Calculated properties

* adsorbate-free AlN(10-10), ordered monolayer of the alcohol C18H38O (R-OH → RO* + H*, R = octadecyl, H* on a surface anion), molecular coverage 4.32 nm⁻², 2 per periodic cell: optB88-vdW on rev-vdW-DF2 geometries (remark: this kind of calculation missed its lab check; such changes were mostly too negative) change in work function on coating (the step in the vacuum level, with no band bending) -0.22 eV